DFT results

formula, space group, case, functional, remark, work function φ [eV]
LiTaO2, P63/mmc, "(11-20) surface, 4.3 Å film", DFT (PBEsol), -, 3.19
AuAg2Sn, I-4m2, "(100) surface, film thickness 6.5 Å", MS-PBEl, -, 4.19
CaRhBi, Pnma, "(010) surface, film thickness 4.7 Å", DFT (PBEsol), -, 3.27
Ta2Nb2Ru, I4/mmm, "(001) surface, 16.3 Å film", DFT (PBEsol), -, 4.13
ZrPdGe, Pnma, "(001) surface, 7.7 Å film", DFT (PBEsol), -, 3.78
La2CoPtGe4, Amm2, "(110) surface, film thickness 4.6 Å", vdW-DF, -, 3.43
LaAuIn, -, "(001) film, about 12 Å thick (on the ordered crystal's own axes)", HSE06 hybrid DFT, -, 3.06
Ni3Ge, Pmmn, "(001) surface, film thickness 8.6 Å", HSE06 hybrid DFT, -, 4.95
neptunium dodecaboride, Fm-3m, "(001) surface, film thickness 3.7 Å", v2-sregTM, -, 5.97
Co2Pd2Ni5, C2/m, "(100) surface, 5.1 Å film", PBEsol+SOC, -, 4.51
YSc2Al6, P6/mmm, "(10-10) surface, film thickness 6.7 Å", HSE06 hybrid DFT, -, 4.45
Sc3BiTe2, Immm, "(001) surface, film thickness 18.6 Å", r2SCAN meta-GGA, -, 3.12
TaNbC, P3m1, "(11-20) surface, film thickness 4.7 Å", optB86b-vdW, -, 3.70
titanium monoselenide, -, "slab cut parallel to the (11-20) plane, roughly 8 Å in thickness, outermost Se sites occupied by S", HISS, -, 3.22
Hf4ZrS8Te2, -, sheet, DFT (PBEsol), -, 5.08
BaTeSe, Imm2, "(100) surface, film thickness 8.7 Å", DFT (PBEsol), doubtful, 4.38